r2SCAN+rVV10, from the Fermi surface predicts that Al$_{2}$GaZn [R$\bar{3}$m, #166] has a mean plasma frequency of 9.37 eV.

DFT (r2SCAN) gives Al$_{2}$Be$_{3}$Cu [P6$_{3}$/mmc, #194] a phonon-limited resistivity at 300 K along the best direction in r2SCAN of 9.59 μΩ cm, a ratio of the highest to the lowest resistivity by direction in r2SCAN of 1.55, a phonon-limited resistivity at 77 K by Ziman's formula in r2SCAN of 0.84 μΩ cm, a rise of the phonon-limited resistivity with temperature at 300 K in r2SCAN of 0.465 % per K, a Drude lifetime of the electrons at 300 K in r2SCAN of 13.5 fs and a plasma energy in r2SCAN of 5.37 eV.

DFT (r2SCAN) gives B$_{2}$BiHf$_{4}$S [P$\bar{6}$m2, #187] a density of 11.60 g/cm³, an energy above competing phases of -4 meV/atom, a cohesive energy of 6.34 eV/atom and a states at Fermi level of 0.37 per eV per atom.

DFT (r2SCAN) gives AsO$_{4}$Sc [Cmmm, #65] a density of 4.82 g/cm³, an energy above competing phases of 154 meV/atom and a cohesive energy of 5.36 eV/atom.